r2SCAN meta-GGA predicts that a substitutional niobium impurity at the zirconium site neighboring a vacancy on the oxygen sublattice in monoclinic ZrO₂ [P2₁/c] (lowest-energy structure taken separately for each charge) (remark: the supercell may bias an open shell's anisotropy; not checked against measurements) has a change in formation energy per unit tensile biaxial strain in the (001) plane for charge state -1 with the Fermi level at the valence band maximum of -29 meV/% and a linear coefficient of E_f(ε) for uniaxial stress in the [100] direction, ε > 0 in tension, charge state -1, εF at the VBM of -43 meV/%. HSEsol gives a substitutional fluorine impurity at the oxygen site neighboring a substitutional zinc impurity at the tin site in rutile SnO₂ (lowest-energy structure taken separately for each charge) (remark: the supercell may bias an open shell's anisotropy; not checked against measurements) a strain derivative of the formation energy in charge state 0 under tensile biaxial strain in the (001) plane of -48 meV/% and a formation energy change per unit tensile strain under [100] uniaxial stress, defect charge 0 of -9 meV/%. HSE06 hybrid DFT gives a substitutional magnesium impurity at the hafnium site neighboring a substitutional titanium impurity at the hafnium site in HfO₂ [Pca2₁] (lowest-energy structure taken separately for each charge) (remark: the pair may not be bound; the supercell may bias an open shell's anisotropy; not checked against measurements) a change in formation energy per unit tensile biaxial strain in the (001) plane for charge state -3 with the Fermi level at the valence band maximum of -35 meV/% and a linear coefficient of E_f(ε) for uniaxial stress in the [100] direction, ε > 0 in tension, charge state -3, εF at the VBM of 38 meV/%. HSE06 hybrid DFT predicts that a substitutional germanium impurity at the gallium site neighboring a substitutional zinc impurity at the gallium site in β-Ga₂O₃ (lowest-energy structure taken separately for each charge) (remark: the supercell may bias an open shell's anisotropy; not checked against measurements) has a change in formation energy per unit tensile biaxial strain in the (001) plane for charge state +1 with the Fermi level at the valence band maximum of -93 meV/% and a linear coefficient of E_f(ε) for uniaxial stress in the [100] direction, ε > 0 in tension, charge state +1, εF at the VBM of -48 meV/%. r2SCAN meta-GGA gives a substitutional carbon impurity at the silicon site neighboring a substitutional magnesium impurity at the silicon site in α-quartz SiO₂ (lowest-energy structure taken separately for each charge) (remark: the supercell may bias an open shell's anisotropy; not checked against measurements) a change in formation energy per unit tensile biaxial strain in the (001) plane for charge state -1 with the Fermi level at the valence band maximum of -80 meV/%, a rate of change of the formation energy with uniaxial-stress tensile strain along [100], q = -1, Fermi energy at the valence band edge, lowest value over orientations of -48 meV/% and a maximum strain derivative of the defect formation energy over orientations, uniaxial tension along [100], charge state -1, Fermi level at the VBM of -6 meV/%. HSE06 hybrid DFT predicts that a substitutional chlorine impurity at the oxygen site neighboring a substitutional germanium impurity at the aluminum site in alpha-Al₂O₃ [R3̄c] (lowest-energy structure taken separately for each charge) (remark: the supercell may bias an open shell's anisotropy; not checked against measurements) has a change in formation energy per unit tensile biaxial strain in the (001) plane for charge state -1 with the Fermi level at the valence band maximum of -816 meV/%, a rate of change of the formation energy with uniaxial-stress tensile strain along [100], q = -1, Fermi energy at the valence band edge, lowest value over orientations of -321 meV/% and a maximum strain derivative of the defect formation energy over orientations, uniaxial tension along [100], charge state -1, Fermi level at the VBM of -249 meV/%. DD-r²SCAN gives a substitutional aluminum impurity at the germanium site neighboring a substitutional aluminum impurity at the germanium site in argutite (GeO₂) (lowest-energy structure taken separately for each charge) (remark: the supercell may bias an open shell's anisotropy; not checked against measurements) a change in formation energy per unit tensile biaxial strain in the (001) plane for charge state -1 with the Fermi level at the valence band maximum of -16 meV/% and a linear coefficient of E_f(ε) for uniaxial stress in the [100] direction, ε > 0 in tension, charge state -1, εF at the VBM of -4 meV/%. DD-r²SCAN gives a substitutional nitrogen impurity at the oxygen site neighboring a substitutional scandium impurity at the hafnium site in ordered Hf₀.₅Zr₀.₅O₂ [Pc] (chemically ordered alloy, most stable configuration at every charge state) (remark: the supercell may bias an open shell's anisotropy; not checked against measurements) a change in formation energy per unit tensile biaxial strain in the (001) plane for charge state +1 with the Fermi level at the valence band maximum of -30 meV/% and a linear coefficient of E_f(ε) for uniaxial stress in the [100] direction, ε > 0 in tension, charge state +1, εF at the VBM of 26 meV/%. r2SCAN meta-GGA gives a substitutional hafnium impurity at the indium site neighboring interstitial oxygen in bixbyite In₂O₃ [Ia3̄] (lowest-energy structure taken separately for each charge) (remark: the pair may not be bound; the supercell may bias an open shell's anisotropy; not checked against measurements) a min. slope of formation energy vs. (001) biaxial tensile strain across orientational variants of the defect, q = +2, EF = VBM of -123 meV/%, a maximum dE_f/dε over defect orientations for biaxial tensile strain in the (001) plane, q = +2, EF at the VBM of -56 meV/%, a rate of change of the formation energy with uniaxial-stress tensile strain along [110], q = +2, Fermi energy at the valence band edge, lowest value over orientations of -66 meV/% and a maximum strain derivative of the defect formation energy over orientations, uniaxial tension along [110], charge state +2, Fermi level at the VBM of -9 meV/%. DD-r²SCAN predicts that a substitutional boron impurity at the silicon site neighboring a substitutional titanium impurity at the silicon site in beta-Si₃N₄ [P6₃/m] (lowest-energy structure taken separately for each charge) (remark: the pair may not be bound; the supercell may bias an open shell's anisotropy; not checked against measurements) has a change in formation energy per unit tensile biaxial strain in the (001) plane for charge state -2 with the Fermi level at the valence band maximum of -6 meV/%, a rate of change of the formation energy with uniaxial-stress tensile strain along [100], q = -2, Fermi energy at the valence band edge, lowest value over orientations of -67 meV/% and a maximum strain derivative of the defect formation energy over orientations, uniaxial tension along [100], charge state -2, Fermi level at the VBM of 42 meV/%. DD-r²SCAN gives a vacancy of Si in Si2N2O [Cmc21] (in its lowest form at each charge) (remark: a doubtful state; the supercell may bias an open shell's anisotropy; not checked against measurements) a change in formation energy per unit tensile biaxial strain in the (001) plane for charge state +1 with the Fermi level at the valence band maximum of 384 meV/% and a linear coefficient of E_f(ε) for uniaxial stress in the [100] direction, ε > 0 in tension, charge state +1, εF at the VBM of 36 meV/%.